Simulation summary

[DD-RSH-CAM] monoclinic Cu2B2S3Se (No. 5), -2% (001) biaxial strain: computed lowest direct band-gap energy E_dir = 2.819 eV
[r2SCAN] Cs2Ge2TeSeS4 (P1): conduction-band effective mass = 0.93 m0